Simulation summary

CuAu-ordered CuInS2 [P-4m2] was studied in DFT-PBEsol, where its reflectivity at 589 nm equals 27.16 %, its real refractive index (589 nm) equals 2.895, its k at 589 nm equals 0.852, its real refractive index (193 nm) equals 1.839 and its k at 193 nm equals 1.734. When CuInS2 (chalcopyrite, I-42d) is measured, the refractive index is 2.6.
Within DFT (r2SCAN), tetragonal AuHf [P4/nmm] is found to have a density of states within about 0.4 eV of the Fermi energy of 0.458 states/eV per atom.
Within DFT-PBEsol, rhombohedral Li4HgP2 [R-3m] is found to have a calculated widest gap in the density of states around E_F of 0.474 eV and a calculated ε(lowest unoccupied) − ε(highest occupied) of 0.474 eV.
Within r²SCAN+D3(BJ)-ATM, tetragonal AgIn2Ga9 [P4/mmm] is found to have a density of states within about 0.4 eV of the Fermi energy of 0.349 states/eV per atom.
Within DFT (r2SCAN), Ta4ReMo2Ir [Pmmm] is found to have a bulk elastic modulus of 269 GPa.
Neutral Vac_Sc (next to 4 Pt and 4 Ru) in trigonal Sc3Ru2Pt [P-3m1] (relative to the pure elements, supercell of 36 atoms) was studied in DFT (r2SCAN), where its energy of formation equals 4.58 eV.
As substituting for Se (site 1 of 3) in Hg2Zn6S5Se3 [R3m] (1 in 9) was studied in PET-OMat-S (machine-learned potential), where its ΔE_sub equals 1.86 eV.
Within WC, monoclinic CaCuF5 [C2/c] (remark: not the ground state; doubtful: the moment doesn't fit the electron count, so bands are partly filled on this k-mesh) is found to have a maximum spin magnetic moment on a single atom of 0.686 μB.
tetragonal CaRh2Si2(100) [I4/mmm] (film thickness 6.1 Å) was studied in hybrid DFT (HSE06), where its workfunction equals 4.29 eV.
Within PET-OMAD-S (machine-learned potential), neutral C_Ti in trigonal TiNbCAs [P-3m1] (relative to the pure elements, supercell of 32 atoms) is found to have an energy of formation of 6.52 eV.
Within MS1, a 2D slab of monoclinic MnNi2S6 [C2/m] (2L) is found to have an ionization energy of 5.85 eV.
Within HISS, Sb_Ge in triclinic PdGeSe4 [P-1] (1 out of 6) is found to have a density of states within about 0.4 eV of the Fermi energy of 0.186 states/eV per atom.